- amorphous InGaZnO4 (cooled at 3 K/ps), Zn atom (bonded to 4 O; 3.85 Å from the defect) at interstitial H (charge +1; as a hydroxyl; nearest metals Zn at 2.4 Å, Zn at 2.5 Å, In at 2.7 Å, Ga at 2.7 Å and Zn at 2.8 Å): r2SCAN (remark: not checked against measurements; a learned potential made the glass; includes a lasting rearrangement of the glass; without the cell's charged background, about 0.2 eV higher per unit of positive charge; with the core hole its sign may differ) Zn 1s XPS binding energy shift (initial-state approximation) referenced to the mean of all Zn sites in the defect-free film -0.01 eV, defect-induced initial-state shift in the Zn 1s binding energy of the same atom -0.02 eV
- amorphous oxide with a metal composition of In:Ga:Zn = 1:3:2, Zn atom (bonded to 4 O; 2.48 Å from the defect) at an O vacancy holding two H (charge +2; as one H on metal and a hydroxyl; the missing O was bonded to 2 Ga and 1 Zn; nearest metals Ga at 1.7 Å, Zn at 1.9 Å, Ga at 2.5 Å, Ga at 3.1 Å and In at 3.5 Å): r2SCAN (remark: not checked against measurements; a learned potential made the glass; without the cell's charged background, about 0.2 eV higher per unit of positive charge; with the core hole its sign may differ) Zn 1s XPS binding energy shift (initial-state approximation) referenced to the mean of all Zn sites in the defect-free film 0.23 eV, defect-induced initial-state shift in the Zn 1s binding energy of the same atom 0.39 eV
- amorphous Ga-Zn oxide (Ga:Zn = 1:5), Zn atom (bonded to 4 O; 3.27 Å from the defect) at interstitial H (charge -1; as H on metal; nearest metals Zn at 1.7 Å, Zn at 1.8 Å, Zn at 2.6 Å, Zn at 3.3 Å and Zn at 3.3 Å): r2SCAN (remark: not checked against measurements; a learned potential made the glass; usually not the lowest form at this charge; without the cell's charged background, about 0.2 eV higher per unit of positive charge; with the core hole its sign may differ) Zn 1s XPS binding energy shift (initial-state approximation) referenced to the mean of all Zn sites in the defect-free film -0.07 eV, defect-induced initial-state shift in the Zn 1s binding energy of the same atom -0.03 eV
- amorphous In-Ga-Zn oxide (In:Ga:Zn = 1:1:2), Zn atom (bonded to 4 O; 3.84 Å from the defect) at interstitial H (charge +1; as a hydroxyl; nearest metals Ga at 2.4 Å, Zn at 2.5 Å, Ga at 3.2 Å, In at 3.3 Å and In at 3.6 Å): r2SCAN (remark: not checked against measurements; a learned potential made the glass; without the cell's charged background, about 0.2 eV higher per unit of positive charge; with the core hole its sign may differ) Zn 1s XPS binding energy shift (initial-state approximation) referenced to the mean of all Zn sites in the defect-free film 0.01 eV, defect-induced initial-state shift in the Zn 1s binding energy of the same atom -0.16 eV
- amorphous In-Ga-Zn oxide (In:Ga:Zn = 1:3:6), Zn atom (bonded to 4 O; to 5 O without the defect; 2.18 Å from the defect) at an O vacancy (charge +2; the missing O was bonded to 4 Zn; nearest metals Zn at 2.2 Å, Zn at 2.3 Å, Zn at 2.5 Å, Zn at 2.6 Å and Zn at 2.7 Å): r2SCAN (remark: not checked against measurements; a learned potential made the glass; without the cell's charged background, about 0.2 eV higher per unit of positive charge; with the core hole its sign may differ) Zn 1s XPS binding energy shift (initial-state approximation) referenced to the mean of all Zn sites in the defect-free film 0.73 eV, defect-induced initial-state shift in the Zn 1s binding energy of the same atom 0.80 eV
- amorphous In-Ga-Zn oxide (In:Ga:Zn = 2:1:1), Zn atom (bonded to 4 O; 3.92 Å from the defect) at an O vacancy holding one H (charge +1; as H on metal; the missing O was bonded to 3 In and 1 Zn; nearest metals In at 1.9 Å, In at 2.5 Å, Zn at 2.6 Å, In at 2.7 Å and In at 3.3 Å): r2SCAN (remark: not checked against measurements; a learned potential made the glass; includes a lasting rearrangement of the glass; without the cell's charged background, about 0.2 eV higher per unit of positive charge; with the core hole its sign may differ) Zn 1s XPS binding energy shift (initial-state approximation) referenced to the mean of all Zn sites in the defect-free film -0.43 eV, defect-induced initial-state shift in the Zn 1s binding energy of the same atom -0.01 eV
- amorphous In-Ga-Zn oxide (In:Ga:Zn = 1:1:4), Zn atom (bonded to 4 O; 3.13 Å from the defect) at interstitial H (charge -1; as H on metal; nearest metals Zn at 1.6 Å, Zn at 2.0 Å, Zn at 2.5 Å, Zn at 2.7 Å and Zn at 3.1 Å): r2SCAN (remark: not checked against measurements; a learned potential made the glass; usually not the lowest form at this charge; without the cell's charged background, about 0.2 eV higher per unit of positive charge; with the core hole its sign may differ) Zn 1s XPS binding energy shift (initial-state approximation) referenced to the mean of all Zn sites in the defect-free film -0.02 eV, defect-induced initial-state shift in the Zn 1s binding energy of the same atom 0.04 eV
- amorphous oxide with a metal composition of In:Ga:Zn = 5:1:6, Zn atom (bonded to 5 O; 2.29 Å from the defect) at interstitial H (charge -1; as a hydroxyl; nearest metals Zn at 2.3 Å, Zn at 2.3 Å, Zn at 2.5 Å, In at 2.6 Å and Ga at 2.7 Å): r2SCAN (remark: not checked against measurements; a learned potential made the glass; it may ionize in a larger cell; metals trap two of the electrons, and in HSE06 such forms are almost never as stable as charge +1; includes a lasting rearrangement of the glass; without the cell's charged background, about 0.2 eV higher per unit of positive charge; with the core hole its sign may differ) Zn 1s XPS binding energy shift (initial-state approximation) referenced to the mean of all Zn sites in the defect-free film -0.37 eV, defect-induced initial-state shift in the Zn 1s binding energy of the same atom -0.67 eV
- amorphous In-Zn oxide (In:Zn = 1:3), Zn atom (bonded to 4 O; 3.27 Å from the defect) at an O vacancy (charge 0; the missing O was bonded to 2 In and 2 Zn; nearest metals In at 1.4 Å, Zn at 2.1 Å, In at 2.7 Å, Zn at 3.2 Å and Zn at 3.3 Å): r2SCAN (remark: not checked against measurements; a learned potential made the glass; includes a lasting rearrangement of the glass; with the core hole its sign may differ) Zn 1s XPS binding energy shift (initial-state approximation) referenced to the mean of all Zn sites in the defect-free film 0.44 eV, defect-induced initial-state shift in the Zn 1s binding energy of the same atom 0.24 eV
- a-InZnO (In:Zn = 1:1), Zn atom (bonded to 4 O; 3.16 Å from the defect) at interstitial H (charge -1; as a hydroxyl; nearest metals Zn at 2.5 Å, Zn at 2.6 Å, Zn at 2.7 Å, In at 2.8 Å and Zn at 3.0 Å): r2SCAN (remark: not checked against measurements; a learned potential made the glass; it may ionize in a larger cell; metals trap two of the electrons, and in HSE06 such forms are almost never as stable as charge +1; includes a lasting rearrangement of the glass; without the cell's charged background, about 0.2 eV higher per unit of positive charge; with the core hole its sign may differ) Zn 1s XPS binding energy shift (initial-state approximation) referenced to the mean of all Zn sites in the defect-free film -0.18 eV, defect-induced initial-state shift in the Zn 1s binding energy of the same atom -0.19 eV
- amorphous oxide with a metal composition of In:Ga:Zn = 4:1:1, Zn atom (bonded to 3 O and 1 H; to 4 O without the defect; 2.18 Å from the defect) at an O vacancy holding one H (charge +1; as H on metal; the missing O was bonded to 3 In and 1 Zn; nearest metals In at 2.0 Å, In at 2.2 Å, Zn at 2.3 Å, In at 2.4 Å and Zn at 3.2 Å): r2SCAN (remark: not checked against measurements; a learned potential made the glass; without the cell's charged background, about 0.2 eV higher per unit of positive charge; with the core hole its sign may differ) Zn 1s XPS binding energy shift (initial-state approximation) referenced to the mean of all Zn sites in the defect-free film 0.38 eV, defect-induced initial-state shift in the Zn 1s binding energy of the same atom 0.77 eV
- amorphous oxide with a metal composition of In:Ga:Zn = 3:1:1, Zn atom (bonded to 4 O; 2.84 Å from the defect) at interstitial H (charge +1; as a hydroxyl; nearest metals In at 2.5 Å, Zn at 2.6 Å, In at 2.8 Å, In at 2.8 Å and Zn at 2.8 Å): r2SCAN (remark: not checked against measurements; a learned potential made the glass; includes a lasting rearrangement of the glass; without the cell's charged background, about 0.2 eV higher per unit of positive charge; with the core hole its sign may differ) Zn 1s XPS binding energy shift (initial-state approximation) referenced to the mean of all Zn sites in the defect-free film -0.03 eV, defect-induced initial-state shift in the Zn 1s binding energy of the same atom 0.04 eV